Simulation summary

r2SCAN run on Cu2CoTiSe4 (No. 121) finished: max. atomic spin moment ms = 2.352 μB
r2SCAN run on In2Si2O7 (P21/m), -0.75% uniaxial strain along [100] finished: ΔE vs. the undeformed cell = 0.338 meV per atom, σ_uniaxial (tensile > 0) = -1.085 GPa
PBEsol run on SrBa2PbTe4 (No. 10) finished: ρ = 5.856 g/cm^3, mean NN distance = 3.332 angstrom, lattice parameter along the a axis = 8.242 angstrom, b = 4.765 angstrom, cell parameter along the c axis = 8.269 angstrom, conventional-cell β = 109.5 deg
r2SCAN run on Ga2PN (Pmc21) finished: compression modulus = 125 GPa